Q: What does r²SCAN give for La2MgCu3Zn4 (P-4m2, tetragonal) (remark: metallic, and in good metals electrons carry most of the heat)?
A: The bulk over shear modulus is 4.71, the longitudinal sound speed is 3.74 km/s, the transverse sound speed is 1.52 km/s, the mean sound speed is 1.72 km/s, the Debye temperature is 192 K and the minimum lattice thermal conductivity is 0.53 W/(m K).

Q: What does r²SCAN give for Ba2CdGa7 (P-4m2, tetragonal)?
A: The reflectance (450 nm) is 60 %, the reflectance (550 nm) is 57 %, the reflectance (633 nm) is 59 % and the reflectance (650 nm) is 58 %.

Q: What does r²SCAN give for Sc4GeTe3 (I4/mmm, tetragonal) (remark: metallic, and in good metals electrons carry most of the heat)?
A: The bulk over shear modulus is 1.64, the longitudinal sound speed is 4.78 km/s, the transverse sound speed is 2.78 km/s, the mean sound speed is 3.08 km/s, the Debye temperature is 316 K and the minimum lattice thermal conductivity is 0.68 W/(m K).

Q: What does r²SCAN give for LaCuAl3 (I4mm)?
A: The shear modulus is 57.7 GPa, the Young's modulus is 141 GPa, the Poisson ratio is 0.23, the density is 4.80 g/cm³, the hydrostatic bulk modulus is 85.9 GPa and the universal anisotropy index is 0.38.

Q: What does HSE give for monoclinic NiCo2Se4?
A: The computed band gap is 0.00 eV.

Q: What does r²SCAN+rVV10 give for C11H13FO4 (C2, monoclinic)?
A: The mean Bader charge (C) is 0.26 e, the mean Bader charge (H) is 0.19 e, the mean Bader charge (O) is -1.17 e and the mean Bader charge (F) is -0.70 e.

Task: estimate the r²SCAN result for Na2TcF7 (C2/c).
Answer: hole mass (along b) 11 m_e

Task: estimate the r²SCAN+U result for K2MgPuCl6 (P21/c, monoclinic).
Answer: nearest neighbours (Mg–Cl) 2.51 Å, nearest neighbours (Pu–Cl) 2.86 Å and nearest neighbours (K–Cl) 3.14 Å

Task: estimate the r²SCAN result for SmZn5 (P6/mmm, hexagonal).
Answer: reflectance (450 nm) 56 %, reflectance (550 nm) 55 %, reflectance (633 nm) 53 % and reflectance (650 nm) 53 %

Task: estimate the r²SCAN+rVV10 shifted to the HSE06 gap result for FrAuBr2Cl (I4/mmm, tetragonal).
Answer: refractive index at 589 nm (across c) 1.31 and refractive index at 589 nm (along c) 2.09

Task: estimate the r²SCAN+U result for BiPuO4 (I41/amd, tetragonal).
Answer: plasma frequency 2.25 eV, rms Fermi velocity 3.17 ×10⁵ m/s, resistivity times mean free path 31.8 ×10⁻¹⁶ Ω m², lowest plasma frequency 1.44 eV, highest plasma frequency 2.56 eV and resistivity times mean free path along best axis 24.2 ×10⁻¹⁶ Ω m²

Q: What does r²SCAN give for Ba2F5 (Ibam, orthorhombic)?
A: The plasma frequency is 1.80 eV, the rms Fermi velocity is 4.04 ×10⁵ m/s, the resistivity times mean free path is 61.9 ×10⁻¹⁶ Ω m², the lowest plasma frequency is 0.10 eV, the highest plasma frequency is 3.10 eV and the resistivity times mean free path along best axis is 20.8 ×10⁻¹⁶ Ω m².